Calculated properties

With r2SCAN, we obtain for MgTi2VN4 in P2/c a largest atomic moment of 1.37 μB, a magnetisation of 0.00 T, a size of the spin polarisation at Fermi level of 0.00 % and a lead of parallel spins over the best other order of -227 meV per magnetic atom.